## tetragonal SrTiO3 (I4/mcm), Ir_Ti, charge +1, spin 1, about C1 symmetry, nucleus: Ir with 6 O at 1.88 to 1.98 Å, part of the defect and with the most spin
PBEsol on HSE06 geometries results
remark: transition-metal guests' couplings missed their lab check; some of the distortion may be the host's own; the orbital term is left out, and may be large; the isotropic part lacks core polarization
axial ¹⁹³Ir hyperfine coupling b (A∥ = a + 2b): 8.94 MHz